Relaxed structures from a DFT study of the aqueous oxidation of the Si-Si bond of Si(OH)3-SiH2F (a cluster model of silicon) by peracetic acid; 3 further explicit waters, multistep oxidation

They can include metastable forms and fragments. Learned potentials proposed many of the starting structures.

The reactants' complex (2 C, 1 F, 15 H, 9 O and 2 Si atoms, singlet), relaxed in B3LYP-D4 in a continuum of water:
29
pbc="F F F"
O -2.065 0.258 0.146
Si -0.938 0.088 -1.024
O -0.496 -1.507 -1.089
O -1.7 0.536 -2.409
Si 0.961 1.435 -0.653
F 1.119 2.392 -1.994
O 0.77 -0.133 1.58
O 0.814 0.311 2.933
C -0.371 0.78 3.386
C -0.226 1.325 4.772
O -1.395 0.762 2.734
O 1.139 -1.918 -3.183
O -0.066 0.169 -4.591
O 0.145 -2.634 1.321
H -1.754 0.368 1.075
H -0.165 -2.417 0.409
H -1.184 0.449 -3.247
H 2.249 0.705 -0.593
H 0.842 2.397 0.466
H -0.478 -0.073 -5.436
H 0.725 1.03 5.233
H -0.272 2.424 4.706
H -1.075 0.979 5.378
H 2.065 -1.708 -2.985
H 0.831 -1.194 -3.775
H 0.481 0.947 -4.791
H 0.142 -1.745 -1.819
H 0.555 -1.125 1.644
H -0.652 -2.901 1.807

The products' complex (2 C, 1 F, 15 H, 9 O and 2 Si atoms, singlet), relaxed in B3LYP-D4 in a continuum of water:
29
pbc="F F F"
O -0.858 -1.366 -0.499
Si -0.996 -1.018 1.086
O -2.343 -0.184 1.466
O -1.097 -2.438 1.884
Si -1.137 -4.058 1.868
F -2.478 -4.529 1.085
O 0.303 -0.17 1.62
O 2.408 -0.087 -0.058
C 2.343 0.577 -1.091
C 3.02 0.189 -2.369
O 1.648 1.7 -1.18
O 0.356 2.493 0.995
O -1.139 0.822 -2.054
O -2.232 2.195 0.118
H -0.934 -0.605 -1.137
H -2.431 0.709 1.049
H 1.214 1.971 -0.31
H -1.254 -4.556 3.247
H -0.001 -4.618 1.114
H 1.124 -0.192 1.063
H 3.633 1.025 -2.738
H 3.639 -0.704 -2.222
H 2.248 -0.014 -3.129
H 0.31 1.645 1.494
H 0.784 3.137 1.581
H -0.248 1.208 -2.098
H -1.616 1.394 -1.411
H -2.88 2.915 0.159
H -1.386 2.559 0.467

An intermediate (2 C, 1 F, 15 H, 9 O and 2 Si atoms, singlet), relaxed in B3LYP-D4 in a continuum of water:
29
pbc="F F F"
O -1.193 -0.109 -1.459
Si -0.631 1.413 -1.688
O 0.613 1.197 -2.787
O -1.847 2.244 -2.449
Si 0.042 2.496 0.285
F -0.427 4.067 -0.259
O 0.573 0.622 0.873
O 0.13 0.251 2.18
C -0.933 -0.56 2.175
C -1.35 -0.929 3.564
O -1.481 -0.953 1.154
O 0.053 -3.179 0.095
O 1.893 -1.354 -0.009
O 2.471 -0.756 -2.426
H -1.219 -0.417 -0.523
H 2.291 -1.485 -3.041
H -1.805 3.213 -2.427
H 1.465 2.859 0.489
H -0.855 2.49 1.464
H 1.212 -2.111 -0.013
H -0.728 -0.442 4.325
H -2.404 -0.643 3.697
H -1.28 -2.023 3.664
H -0.209 -3.524 -0.774
H -0.694 -2.62 0.384
H 1.387 -0.524 0.354
H 0.983 1.984 -3.217
H 2.14 -1.15 -0.989
H 1.804 -0.057 -2.641

A reactant or product on its own (1 F, 5 H, 4 O and 2 Si atoms, singlet), relaxed in B3LYP-D4 in a continuum of water:
12
pbc="F F F"
O 1.618 0.786 -0.141
Si 0.056 0.978 0.301
O -0.733 2.122 -0.551
O -0.135 1.493 1.834
O -0.609 -0.492 0.081
Si -0.503 -2.032 -0.424
F -0.428 -2.026 -2.044
H 2.224 1.541 -0.088
H -0.77 2.051 -1.516
H 0.274 0.994 2.557
H -1.734 -2.749 -0.057
H 0.74 -2.667 0.049
